Computed values

crystal & space group & system & functional & remark & result \\
\hline
CuPt$_2$Te$_2$ & R-3m, rhombohedral & - & r2SCAN meta-GGA & - & net moment 0.00 μB/atom \\
Sr3TaF11 & P21/c & element: F, temperature: 800, vacancies: 0 & PET-MAD corrected by r2SCAN+rVV10, by classical dynamics & an upper limit & log10 of F's tracer diffusion coefficient (or its upper limit) at 800 K in the perfect crystal, in dynamics under a potential corrected by DFT -6.84 cm²/s; log ionic conductivity of F (or its upper limit) at 800 K in the perfect crystal -1.78 log₁₀ of S/cm \\
boron nitride & R3m, rhombohedral & - & a calculation of effective masses (r2SCAN on HSE06's structure, without spin-orbit coupling) & - & density-of-states mass of the electrons 1.52 mₑ; density-of-states mass of the holes 1.55 mₑ; mean hole mass 0.94 mₑ; electrons' least distance to the next band, among the states near their edge 0.13 eV; electron mass in the lightest direction 0.48 mₑ; electron mass in the heaviest direction 1.05 mₑ \\
NiGa2Se4 & P-3m1 & scheme: MBD-FI, parts: layers & HSE06+TS (on r2SCAN+rVV10's structures) & - & exfoliation energy in HSE06+TS 20.8 meV/Å² \\
MoTc$_2$B & Cmcm, orthorhombic & (021) slab & r2SCAN meta-GGA & - & surface energy 3.35 J/m2 \\
Y$_5$Ta$_2$O$_{12}$ & C2/m, monoclinic & (11-2) slab & r2SCAN+rVV10 & - & ionization energy 3.02 eV \\
ZrNiSi & Pnma, orthorhombic & - & r2SCAN meta-GGA & - & density 6.63 g/cm³; energy above competing phases -36 meV/atom; cohesive energy 5.94 eV/atom; states at Fermi level 0.16 per eV per atom \\
Ag2BiBr2F3 & P-1 & - & HSE06 hybrid DFT & - & theoretical least direct gap 2.95 eV; theoretical band gap with spin-orbit coupling 2.88 eV; density 5.12 g/cm³; energy above competing phases 38 meV/atom \\
TiNi$_2$Cu & P6$_3$/mmc, hexagonal & - & r2SCAN meta-GGA & - & bulk modulus 159 GPa \\
Ag$_8$MgAl$_7$O$_{16}$ & R-3m, rhombohedral & (01-12) slab & RPBE & - & adsorption energy of O by RPBE 3.13 eV; adsorption energy of OOH by RPBE 4.33 eV; adsorption energy of O less that of OOH by RPBE -1.20 eV \\
SrBiTaO$_4$F$_2$ & Pc, monoclinic & H interstitial ($\mathrm{H_{i}}$) & the study of a defect in DD-RSH-CAM (with r2SCAN+rVV10's lattice and size correction) & - & interstitial hydrogen's donor level below the conduction-band bottom, by DD-RSH-CAM 1.47 eV; defect's acceptor level by DD-RSH-CAM, above the valence-band top 4.87 eV; defect's deepest level by DD-RSH-CAM, from the nearer band edge 1.47 eV; formation energy of interstitial H⁺ at the valence-band top, from H2 gas, by DD-RSH-CAM -3.41 eV \\
NaNbO2 & P63/mmc & - & r2SCAN meta-GGA & - & energy of formation -2.49 eV/atom \\